crystal & symmetry & case & theory & remark & result \\
\hline
CaLiSn & I4/mmm, no. 139 & on the lattice of CaLiBi & DFT-LDA & doubtful & DOS within ~0.2 eV of EF 0.762 states/eV per atom \\
AsBi₄Ga₄In & R3m, no. 160 & on the lattice of InGa4AsSb4 & r2SCAN+D3(BJ) & - & DOS within ~0.2 eV of EF 0.084 states/eV per atom \\
AlCuNiW & F4̄3m, no. 216 & - & GGA-PBEsol & - & DOS within ~0.2 eV of EF 1.022 states/eV per atom; average electron speed at the Fermi level 2.657 10⁵ m/s; shear modulus (VRH average) 40.86 GPa; E_VRH 115.2 GPa; elastic constant C11 224.3 GPa; elastic constant C12 204.2 GPa \\
Ga₂GeRh₂ & P3̄m1, no. 164 & on the lattice of Co2Ga2Ge & HSE06 hybrid DFT & - & DOS within ~0.2 eV of EF 0.266 states/eV per atom \\
Al₃VZr₂ & R3̄m, no. 166 & +2.4% uniaxial strain along [0001] & GGA-PBEsol & - & DOS within ~0.2 eV of EF 0.989 states/eV per atom; degree of spin polarisation around EF -3.38 %; maximum atom-resolved spin moment 0.352 μB; energy difference ΔE with respect to the unstrained lattice 5.929 meV atom⁻¹; σ_uniaxial (tensile > 0) 4.693 GPa \\
CaCu4P2 & R-3m & on the lattice of CaCu4As2 & r2SCAN meta-GGA & - & DOS within ~0.2 eV of EF 0.155 states/eV per atom \\
La₂NiZn & Fm3̄m, no. 225 & - & r2SCAN+rVV10 & - & DOS within ~0.2 eV of EF 0.760 states/eV per atom; average electron speed at the Fermi level 4.334 10⁵ m/s \\
NiPt₇ & Fm3̄m, no. 225 & - & HSE06 hybrid DFT & doubtful & DOS within ~0.2 eV of EF 0.736 states/eV per atom \\
L21 Co₂SiTi & - & - & GGA-PBEsol & - & DOS within ~0.2 eV of EF 0.454 states/eV per atom; average electron speed at the Fermi level 2.445 10⁵ m/s; degree of spin polarisation around EF 18.16 %; maximum atom-resolved spin moment 0.989 μB \\
MgTa2Ti & P4/mmm & - & r2SCAN meta-GGA & - & DOS within ~0.2 eV of EF 0.963 states/eV per atom; average electron speed at the Fermi level 2.802 10⁵ m/s \\
HfNbZn₆ & P4/mmm, no. 123 & - & GAM & - & DOS within ~0.2 eV of EF 0.507 states/eV per atom \\
L12 Ir₃V & - & - & DFT-LDA & - & DOS within ~0.2 eV of EF 0.554 states/eV per atom; average electron speed at the Fermi level 4.798 10⁵ m/s \\